With r2SCAN, we obtain for Hf2Rh5As in #55 an avg. Bader charge (Hf) of 1.79 e, an avg. Bader charge (Rh) of -0.69 e and an avg. Bader charge (As) of -0.14 e. With r²SCAN+rVV10, we obtain for C9H8N12O8 in #2 an avg. Bader charge (C) of 0.55 e, an avg. Bader charge (H) of 0.38 e, an avg. Bader charge (O) of -0.46 e and an avg. Bader charge (N) of -0.36 e. With r²SCAN+rVV10, we obtain for Ba6Sb2AsSe in #14 an avg. Bader charge (Ba) of 1.23 e, an avg. Bader charge (Sb) of -1.98 e, an avg. Bader charge (As) of -1.91 e and an avg. Bader charge (Se) of -1.51 e. With r²SCAN+rVV10, we obtain for C10H10O2S2 in #15 an avg. Bader charge (C) of 0.09 e, an avg. Bader charge (H) of 0.09 e, an avg. Bader charge (O) of -1.17 e and an avg. Bader charge (S) of 0.25 e. With r2SCAN, we obtain for Y(CN2)F in #11 an avg. Bader charge (Y) of 2.30 e, an avg. Bader charge (C) of 1.81 e, an avg. Bader charge (N) of -1.64 e and an avg. Bader charge (F) of -0.82 e. Calculations on C14H13BClF2N3O in P-1 with r²SCAN+rVV10 yield an avg. Bader charge (F) of -0.86 e. Calculations on Tl2PdI2Cl2 in Pmm2 with r²SCAN+rVV10 yield an avg. Bader charge (Tl) of 0.69 e, an avg. Bader charge (Pd) of 0.38 e, an avg. Bader charge (I) of -0.30 e and an avg. Bader charge (Cl) of -0.59 e. Calculations on Zn(NH3)2Cl in #15 with r²SCAN+rVV10 yield an avg. Bader charge (Zn) of 0.60 e, an avg. Bader charge (N) of -1.22 e, an avg. Bader charge (H) of 0.44 e and an avg. Bader charge (Cl) of -0.78 e.